YInSe3 [P3m1], Te substituting for Se (next to 1 In), 1 in 27
functional: N12
remark: doubtful: it includes the strain energy of another functional's geometry
ΔE_sub: 0.8 eV

SrZnBi2 [I4/mmm], neutral Sr vacancy, 32-atom cell
functional: DFT-PBEsol
remark: doubtful: it relaxed to a cell whose proportions differ from the given one's by over 8%
density of states within about 0.4 eV of the Fermi energy: 0.333 states/eV per atom

monoclinic CdPbI₄ [C2/m]
functional: PET-OMat-S+D3(BJ) (machine-learned potential)
ΔEf: -0.9 eV atom⁻¹

tetragonal BeSiSb₂ [I4̄2d], B_Si defect, 1/8 substitution
functional: DFT-PBEsol
ΔE_sub: 1.0 eV

orthorhombic PtNaKTe₂ [Cmc2₁], Br_Te defect (7-fold site), 1/12 substitution
functional: DFT (r2SCAN)
ΔE_sub: 0.2 eV

Al₅NiCo₂Ru₂, (112̄0) slab, slab thickness of about 8 Å, indexed in the ordered cell, Al atoms nearest the surface replaced with Ga
functional: vdW-DF3-opt1
density of states within about 0.2 eV of the Fermi energy: 0.665 states/eV per atom

rhombohedral CuAg₂Co [R3m]
functional: DFT-PBEsol
density of states within about 0.2 eV of the Fermi energy: 0.730 states/eV per atom
avg. Fermi velocity vF: 4.086 10⁵ m/s
spin polarization near EF: -59.66 %
Hill-averaged shear modulus GH: 48.69 GPa
Young's modulus (Voigt–Reuss–Hill average): 131.6 GPa
elastic stiffness coefficient c11: 244.4 GPa

rhombohedral Sn₂Te₃ [R3̄m], P_Te defect (3-fold site), 1/21 substitution
functional: r2SCAN+rVV10
unit-cell edge length a: 4.234 Å
length of lattice vector c: 29.96 Å
mean dopant-site bond length (CN = 3): 2.617 Å
ΔV/V (per-atom volumes): -1.789 %

orthorhombic Ta₅Si₃ [Fmmm], Pd_Si defect (9-fold site), 1/12 substitution
functional: hybrid DFT (HSE06)
density of states within about 0.4 eV of the Fermi energy: 0.235 states/eV per atom

monoclinic Zn₂Mg₂Te₃Se [Pm]
functional: hybrid DFT (HSE06)
ΔEf: -0.9 eV atom⁻¹

orthorhombic GaTi₂ (001) surface [Cmcm], 6.8 Å thin film
functional: mBEEF
workfunction: 4.3 eV

tetragonal Au₂NiFe [P4mm], Co_Ni defect, 1/8 substitution
functional: DFT (r2SCAN)
remark: doubtful: it relaxed to a cell whose proportions differ from the given one's by over 8%
ΔE_sub: 0.1 eV

zircon-type ScAsO4 [I41/amd], (110) surface, 9.5 Å film
functional: DFT (LDA)
computed direct gap Eg,dir: 3.398 eV

Hf5TaW2C8 [P2/m]
functional: HISS+SOC
density of states within about 0.4 eV of the Fermi energy: 0.195 states/eV per atom

KHSe3 [P-1]
functional: DFT (r2SCAN)
computed largest Eg near the Fermi energy: 1.008 eV
computed gap between the highest occupied and lowest unoccupied levels: 1.008 eV

orthorhombic CdCu₂GeS₂Te₂ [Fmm2]
functional: hybrid DFT (HSE06)
computed largest Eg near the Fermi energy: 0.768 eV
computed gap between the highest occupied and lowest unoccupied levels: 0.768 eV